formula & system & functional & remark & removal energy (at the easiest site found, with any ligands taken from the surface) [eV] \\
\hline
diamond(100)-(2×1), with one H on each dimer atom, after adsorbing 2.0 O per nm² & removal of one surface atom as CH(g), 1.01 nm² slab cell & rev-vdW-DF2//r2SCAN+rVV10 & not checked against measurements; a rebuilt layer, which a real surface needn't reach; an upper bound & 8.52 \\
3.1 O per nm² adsorbed on Ge(100)-(2×1) with both atoms of every dimer singly capped by H & removal of one surface atom as GeO(g), 1.28 nm² slab cell & HSE06//r2SCAN+rVV10 & not checked against measurements; a rebuilt layer, which a real surface needn't reach; an upper bound & 3.86 \\
TiO2-terminated (001) face of tetragonal SrTiO3, bare to begin with, after each of 2.5 O per nm² is replaced by 2 F & removal of one surface atom as SrF2(g), 1.21 nm² slab cell & rev-vdW-DF2//r2SCAN+rVV10 & not checked against measurements; an upper bound & 4.63 \\
4H-SiC(0001), with one H on each top Si atom, after replacing 12.2 H per nm² by Cl & removal of one surface atom as CCl4(g), 0.98 nm² cell & RPBE//r2SCAN+rVV10 & not checked against measurements; a rebuilt layer, which a real surface needn't reach; an upper bound; on the hexagonally stacked one of this polytype's two terraces & 7.55 \\
initially bare amorphous InGaZnO4, after adsorbing 3.4 HF per nm² & removal of one surface atom as InF3(g), 1.16 nm² cell & r2SCAN+rVV10 & not checked against measurements; a rebuilt layer, which a real surface needn't reach; an upper bound; one patch of a glass that a learned potential made & 6.29 \\
initially bare cubic TaN(100), after adsorbing 2.6 H per nm² & removal of one surface atom as TaH(g), 0.77 nm² cell & rev-vdW-DF2//r2SCAN+rVV10 & not checked against measurements; an upper bound; r2SCAN+rVV10's magnetism here may be an artefact; the starting surface has a lower form & 9.06 \\
rearranged form of hydroxylated hexagonal La2O3(0001), with OH, after adsorbing 5.0 HCl per nm² & removal of one surface atom as H2O(g), 1.20 nm² cell & HSE06//r2SCAN+rVV10 & not checked against measurements; a rebuilt layer, which a real surface needn't reach; an upper bound & 1.53 \\
initially bare Ir(100), after adsorbing 13.6 O per nm² & removal of one surface atom as IrO2(g), 1.18 nm² cell & rev-vdW-DF2//r2SCAN+rVV10 & not checked against measurements; an upper bound & 4.92 \\